GaScO₃ (Pnma, orthorhombic)
functional: an estimate of the branch point (r²SCAN)
remark: by a rule for s and p bands
height of the branch point above the valence-band top: 2.29 eV

silicon dioxide (SiO₂) (I4̄2d, tetragonal)
functional: r²SCAN+rVV10
net magnetic moment: 0.0 μB per atom

Be₂Ge₂As₃P (C2, monoclinic)
functional: derived from HSE06, and from the study of doping limits (r²SCAN, against HSE06's band edges)
span between the two doping limits: 1.54 eV

BeGeN₂ (Pna2₁, orthorhombic)
functional: DFT-HSE06
net magnetic moment: 0.0 μB per atom

NbHfB₄ (R3̄m, rhombohedral)
functional: DFT-r2SCAN
density: 8.80 g/cm³
cohesive energy: 7.13 eV/atom
states at Fermi level: 0.094 per eV per atom

mercuric telluride (HgTe) (P6₂22, hexagonal)
functional: DFT-HSE06
computed band gap: 0.0 eV
expt.: HgTe (phase not stated): band gap 0.0 eV (zero-gap material)

Zr₅YN₈ (Pmn2₁, orthorhombic)
functional: DFT-r2SCAN
volume: 13 Å³ per atom

Mg2Mo3O8 (P63mc)
functional: DFT-HSE06
computed least direct gap: 2.98 eV
computed band gap with spin-orbit coupling: 2.98 eV

Bi₂SrO₄ (I4/mmm, tetragonal)
functional: DFT-r2SCAN
density: 7.45 g/cm³
energy above competing phases: 77 meV/atom
cohesive energy: 4.31 eV/atom
expt.: Bi2SrO4 (C2/m): density 7.392 g/cm³ (from XRD lattice parameters)

LaLuB₂O₆ (R3̄, rhombohedral)
functional: r²SCAN+U, at the ground state's structure
estimated depth of Ce³⁺'s 5d level below the conduction band: 0.89 eV

BeCN₂ (Pbcm, orthorhombic)
functional: DFT-r2SCAN
bulk modulus: 111 GPa

(110)-oriented NbScSr₂O₆ surface (P2₁/c, monoclinic)
functional: DFT-r2SCAN
surface energy: 1.3 J/m²

MgCdBe2Te4 (Pc)
functional: derived from a search for surface states (r²SCAN)
remark: may differ on a face or cut of like energy
share of the crystal's semilocal gap that the face keeps: 93 %

(001)-oriented NbSc₄Ge₃ surface (I4/mcm, tetragonal)
functional: DFT (LDA)
surface energy: 1.7 J/m²

VAl₃O₆ (R3, rhombohedral), ion: Cu, by: interstitial, directions: 1
functional: SCAN (on a learned potential's structures, which DFT didn't relax again where its forces were small, with any size correction from that potential's own relaxations)
migration barrier for interstitial Cu along the easiest path: 2.20 eV

Ta3Hg2C2 (R-3m), (0001) surface
functional: DFT-PBEsol
surface energy: 0.6 J/m²

FeSi-type RuSi (P213), temperature: 300, doping: 20
functional: a constant relaxation time in r²SCAN with spin-orbit coupling
Seebeck coefficient with 10²⁰ electrons per cm³ at 300 K from the bands alone: -387 μV/K
Seebeck coefficient with 10²⁰ holes per cm³ at 300 K from the bands alone: 279 μV/K

calcium metagermanate perovskite (Pnma, orthorhombic)
functional: DFT-PBEsol
net magnetic moment: 0.0 μB per atom

(132)-oriented InRu₂Sm₃ surface (Cmcm, orthorhombic)
functional: r²SCAN+rVV10
remark: perhaps lowered by a distortion
surface energy: 1.2 J/m²

Ba2ZnGa (P21/m)
functional: DFT-r2SCAN
remark: the magnetic order is undecided
net magnetic moment: 0.1 μB per atom

(301̄)-oriented Nb₂Sc₂N₅H surface (C2, monoclinic)
functional: DFT-r2SCAN
adsorption energy of whole NH3 in r2SCAN: -0.88 eV

tetragonal pentatantalum trisilicide
functional: DFT-r2SCAN
shear modulus: 124 GPa
Young's modulus: 315 GPa

WTiHf₃C₅ (Cm, monoclinic)
functional: DFT-r2SCAN
net magnetic moment: 0.0 μB per atom

barium orthoarsenate (Ba₃(AsO₄)₂) (R3̄m, rhombohedral)
functional: HSE06 with spin-orbit coupling where it matters, over all directions
mean electron effective mass: 0.41 electron masses

MgSi₄C₃N₂ (I4̄m2, tetragonal)
functional: r²SCAN+rVV10
net magnetic moment: 0.0 μB per atom

La7In3O2 (I4/mmm)
functional: DFT-r2SCAN
shear modulus: 27 GPa
Young's modulus: 70 GPa

Ta₄Ag₃O₁₂ (Im3̄, cubic)
functional: DFT-r2SCAN
shear modulus: 94 GPa
Young's modulus: 244 GPa

(001)-oriented RuLa₁₅O₁₆Se₄S₈ surface (Pmm2, orthorhombic)
functional: DFT-r2SCAN
remark: may be polar
surface energy: 0.8 J/m²

Ni2In2O7 (Fd-3m)
functional: DFT-r2SCAN
bulk modulus: 228 GPa

K2HfGeO5 (Cmcm)
functional: DFT-HSE06
computed band gap: 5.6 eV

Nb3MoTe2 (P4mm)
functional: r²SCAN+rVV10
volume: 21 Å³ per atom

K2LiCuTe2 (P-4m2)
functional: HSE06+D3
computed least direct gap: 2.36 eV
computed band gap with spin-orbit coupling: 2.14 eV
density: 4.30 g/cm³
energy above competing phases: 10 meV/atom